Calculated properties

r2SCAN+rVV10 gives Sc:HfO$_{2}$ in the antipolar Pbca phase, 6.25 cation% Sc, with compensating V_O on 1.56% of O sites (Hf$_{30}$Sc$_{2}$O$_{63}$ SQS supercell, one configuration, matched to the polar phase's (111) plane at 0% biaxial strain, own lowest-energy orientation) (remark: not checked against measurements) an energy relative to the polar Pca21 film of -14.6 meV per formula unit.
DFT (LDA) gives Ti-substituted ZrO$_{2}$ with the tetragonal P42/nmc structure and an Ti cation fraction of 12.5% (Zr$_{28}$Ti$_{4}$O$_{64}$ SQS supercell, one configuration, matched to the polar phase's (111) plane at 0% biaxial strain, own lowest-energy orientation) (remark: the same calculation in r2SCAN+rVV10 missed its lab check) an energy relative to the polar Pca21 film of 8.9 meV per formula unit.